Crystal	Space group	Method	Result
Ba$_{2}$ZnSbSe$_{5}$	Cmc2$_{1}$	r2SCAN+rVV10	N(E$_{F}$) including spin-orbit coupling 0.38 per eV per atom
HfCuZn	P$\bar{6}$2m	DFT-r2SCAN	N(E$_{F}$) including spin-orbit coupling 0.50 per eV per atom; cohesion energy calculated with SO coupling 4.05 eV atom⁻¹
BaIr$_{2}$As$_{2}$	I4/mmm	DFT-r2SCAN	N(E$_{F}$) including spin-orbit coupling 0.55 per eV per atom
Zr$_{4}$CuAu	P4/mmm	DFT-r2SCAN	N(E$_{F}$) including spin-orbit coupling 0.60 per eV per atom
YPtCuSi$_{2}$	P4/nmm	DFT-r2SCAN	N(E$_{F}$) including spin-orbit coupling 0.30 per eV per atom; cohesion energy calculated with SO coupling 5.38 eV atom⁻¹
Cu$_{3}$Au$_{8}$In$_{2}$	Cmmm	DFT-r2SCAN	N(E$_{F}$) including spin-orbit coupling 0.31 per eV per atom
Mg$_{2}$Pt$_{5}$Cu	I4/mmm	DFT-r2SCAN	N(E$_{F}$) including spin-orbit coupling 0.55 per eV per atom; cohesion energy calculated with SO coupling 4.71 eV atom⁻¹
Sc2Ir5B2P	P4/mbm	DFT-r2SCAN	N(E$_{F}$) including spin-orbit coupling 0.22 per eV per atom; cohesion energy calculated with SO coupling 6.37 eV atom⁻¹